Simulation summary

Calculations on Sr3Al4Sn2 [P-62m] with DFT-r2SCAN yield an unscreened free-carrier plasma energy ħω_p of 3.53 eV, a minimum unscreened plasma energy over polarizations of 3.08 eV, a lowest bulk plasmon energy of 12.56 eV, a plasmonic quality factor −ε1/ε2 at 633 nm of 0.07, a solar absorptance αs (opaque) of 38 % and a visible transmittance T_vis at a film thickness of 10 nm of 19 %.